Task: estimate the vdW-DF2 result for a neutral V_F center (site 1 of 2) in Y2PF3 (Cmmm) (24-atom supercell) (remark: doubtful).
Answer: net spin moment of the cell 0.001 μB and largest spin moment on one atom 0.000 μB

Q: What does vdW-DF give for an Ag_Si center (site 2 of 2) in GeSi3O8 (C2/m) (substituted fraction x = 1/9)?
A: The net spin moment of the cell is 1 μB and the largest spin moment on one atom is 0.354 μB.

Task: estimate the DFT-r2SCAN result for Cu substituting for Zr in HfZrO4 (I41/a) (1 in 4).
Answer: net spin moment of the cell 1 μB and largest spin moment on one atom 0.373 μB

Task: estimate the DFT-PBEsol result for a neutral V_Mg center (site 3 of 3) in ZnCdMg6O8 (P4/mmm) (32-atom supercell) (remark: doubtful: the moment doesn't fit the electron count, so bands are partly filled on this k-mesh).
Answer: net spin moment of the cell 0.536 μB and largest spin moment on one atom 0.066 μB

Q: What does PBE+D3(BJ) give for a Bi_Te center in GaIn3TeSe3 (P3m1) (substituted fraction x = 1/4) (remark: doubtful: the moment doesn't fit the electron count, so bands are partly filled on this k-mesh)?
A: The net spin moment of the cell is 0.668 μB and the largest spin moment on one atom is 0.181 μB.

Task: estimate the PBE+U result for a Cl_O center (site 3 of 4) in Ti3HfO8 (P2/m) (12.5% Cl-doped).
Answer: net spin moment of the cell 1 μB and largest spin moment on one atom 0.905 μB

Task: estimate the mBJ result for a Se_P center in Al4P3N (P-43m) (substituted fraction x = 1/12) (remark: doubtful).
Answer: net spin moment of the cell 0.322 μB and largest spin moment on one atom 0.008 μB

Task: estimate the DFT-PBEsol result for a P_S center (site 1 of 2) in Mg4S2SeTe (Imma) (substituted fraction x = 1/8) (remark: doubtful).
Answer: net spin moment of the cell 0.178 μB and largest spin moment on one atom 0.024 μB

Task: estimate the PW91 result for Ga substituting for Si in Si2GeO6 (C2) (1 in 8).
Answer: net spin moment of the cell 0.999 μB and largest spin moment on one atom 0.153 μB

Task: estimate the DFT-PBE result for a neutral V_Li center (site 1 of 2) in NbTaLi2O6 (R3) (40-atom supercell).
Answer: net spin moment of the cell 1 μB and largest spin moment on one atom 0.059 μB

Q: What does DFT-PBE give for a Se_Br center in K4Br3Cl (Pm-3m) (substituted fraction x = 1/12)?
A: The net spin moment of the cell is 1 μB and the largest spin moment on one atom is 0.349 μB.

Q: What does PBEsol+D3(BJ)+U give for a neutral V_Cd center in Zn2CdTe3 (P3m1) (24-atom supercell) (remark: doubtful: the moment doesn't fit the electron count, so bands are partly filled on this k-mesh)?
A: The net spin moment of the cell is 0.631 μB and the largest spin moment on one atom is 0.069 μB.

Q: What does PBE+D3 give for an Au_Hg center (next to 4 I) in Hg2Cd2Cl3I5 (Pmm2) (substituted fraction x = 1/4) (remark: doubtful)?
A: The net spin moment of the cell is 0.101 μB and the largest spin moment on one atom is 0.022 μB.

Q: What does PW91 give for a Cu_Co center in calcite-type CoCO3 (substituted fraction x = 1/8) (remark: doubtful: the moment doesn't fit the electron count, so bands are partly filled on this k-mesh)?
A: The net spin moment of the cell is 3.855 μB and the largest spin moment on one atom is 2.571 μB.

Q: What does rVV10 give for V substituting for Hf in HfGeO4 (Pmn21) (1 in 4)?
A: The net spin moment of the cell is 0.998 μB and the largest spin moment on one atom is 0.894 μB.

Task: estimate the DFT (LDA) result for a neutral V_Cr center in spinel Cr2CdSe4 (28-atom supercell).
Answer: net spin moment of the cell 18.02 μB and largest spin moment on one atom 2.768 μB

Q: What does r2SCAN+rVV10 give for a neutral V_Ba center (site 1 of 2) in MnBa2O3 (C2/c) (24-atom supercell) (remark: not the ground state)?
A: The net spin moment of the cell is 18 μB and the largest spin moment on one atom is 3.652 μB.

Task: estimate the DFT-PBE result for a neutral V_P center in Ga4As3P (P-43m) (32-atom supercell) (remark: doubtful).
Answer: net spin moment of the cell 0.331 μB and largest spin moment on one atom 0.037 μB

Task: estimate the AM05 result for a neutral V_Si center in Si2N2O (Cmc21) (30-atom supercell).
Answer: net spin moment of the cell 4 μB and largest spin moment on one atom 0.780 μB

Task: estimate the AM05 result for a C_N center (next to 1 Hf and 3 Si) in Hf3Si3N8 (R-3m) (substituted fraction x = 1/16) (remark: doubtful: the moment doesn't fit the electron count, so bands are partly filled on this k-mesh).
Answer: net spin moment of the cell 0.588 μB and largest spin moment on one atom 0.164 μB

Task: estimate the DFT (LDA) result for an As_O center (next to 1 Si and 2 Ti) in TiSiO4 (Pmn21) (12.5% As-doped) (remark: doubtful: the moment doesn't fit the electron count, so bands are partly filled on this k-mesh).
Answer: net spin moment of the cell 0.823 μB and largest spin moment on one atom 0.228 μB

Q: What does rVV10 give for a P_O center (site 4 of 4) in NbTaY2O8 (C2) (substituted fraction x = 1/16)?
A: The net spin moment of the cell is 1 μB and the largest spin moment on one atom is 0.313 μB.

Task: estimate the DFT-PBE result for a neutral v_V center in VInC2 (P3m1) (36-atom supercell) (remark: doubtful: the moment doesn't fit the electron count, so bands are partly filled on this k-mesh).
Answer: net spin moment of the cell 1.449 μB and largest spin moment on one atom 0.301 μB

Task: estimate the DFT-PBEsol result for a Cu_Zn center (site 2 of 2) in Zn2CdMgO4 (Cm) (substituted fraction x = 1/8).
Answer: net spin moment of the cell 1 μB and largest spin moment on one atom 0.543 μB

Task: estimate the DFT-PBE result for a Pb_In center (site 1 of 4) in Ga3In4PAs6 (R3m) (8.33% Pb-doped) (remark: doubtful).
Answer: net spin moment of the cell 0.374 μB and largest spin moment on one atom 0.041 μB

Q: What does DFT-HSE06 give for a C_N center in In2NP (P3m1) (substituted fraction x = 1/9) (remark: doubtful)?
A: The net spin moment of the cell is 1 μB.

Task: estimate the PBE+D4 result for Cl substituting for S (site 1 of 2) in Al4TeSeS2 (P3m1) (1 in 8) (remark: doubtful).
Answer: net spin moment of the cell 0.124 μB and largest spin moment on one atom 0.028 μB

Q: What does DFT-PBEsol give for a neutral Mg vacancy in β-MgCl2 (P-3m1) (under +1% of biaxial strain in the (0001) plane, 27-atom cell)?
A: The net spin moment of the cell is 1.999 μB and the largest spin moment on one atom is 0.293 μB.

Q: What does HSE06+D3(BJ) give for a N_O center in 2H-GaAgO2 (6.25% N-doped) (remark: doubtful)?
A: The net spin moment of the cell is 0.500 μB and the largest spin moment on one atom is 0.147 μB.

Task: estimate the r2SCAN+rVV10 result for a N_O center in wurtzite MgO (4.17% N-doped).
Answer: net spin moment of the cell 1 μB and largest spin moment on one atom 0.617 μB

Q: What does DFT-PBE give for a neutral V_Sc center (site 4 of 4) in InSc7N8 (C2/m) (32-atom supercell) (remark: doubtful)?
A: The net spin moment of the cell is 0.356 μB and the largest spin moment on one atom is 0.057 μB.

Task: estimate the DFT-HSE06 result for a Si_Sb center in a sheet of BiSbSeTe2 (substituted fraction x = 1/4) (remark: doubtful).
Answer: net spin moment of the cell 1 μB